Computed values

crystal  space group  system  functional  volume of the solid at the calculated melting point from ab initio molecular dynamics [Å3/atom]
Sr9Rh2Ag4  P-1  temperature: melting, phases: both  ab initio molecular dynamics (r2SCAN, at a learned potential's melting point)  34.63